crystal & system & method & remark & diffusion barrier [eV] \\
\hline
additional S atom in a-Ta$_4$N$_5$ & one cell, rate-limiting saddle of the minimum-barrier percolation path, N at 1.60 Å, Ta at 2.45, 2.47, 2.66, 2.92 and 3.12 Å, without ZPE correction & RPBE on rescaled r2SCAN geometries & not checked against measurements; a site's energy may be too low, if the glass itself settled; a most stable site has a host atom moved to another place, and a lower one may have been missed; for H in metallic glasses such barriers are mostly above the measured ones; a learned potential made the glass & 4.36 \\
additional O atom in a-Ti$_{47}$N$_{33}$O$_{20}$ & average over simulation cells, zero-point energy not included & RPBE on rescaled r2SCAN geometries & not checked against measurements; the glass itself settled at a site, which makes this unsure; a cell of the glass isn't fully settled; the settled glass's own saddles weren't calculated, which makes the barrier unsure; a most stable site has a host atom moved to another place, and a lower one may have been missed; one hop may have a higher saddle; an unconverged hop may be higher; exchange with the host's own atoms wasn't searched, and may be easier; for H in metallic glasses such barriers are mostly above the measured ones; a learned potential made the glass & 2.67 \\